Simulation summary

Crystal; Symmetry; Theory; Remark; Mixing energy relative to ScSi and ScGe in the Cmcm structure [meV atom⁻¹]
Sc2SiGe; Pm; LDA; doubtful: it includes the strain energy of another functional's geometry; 7.410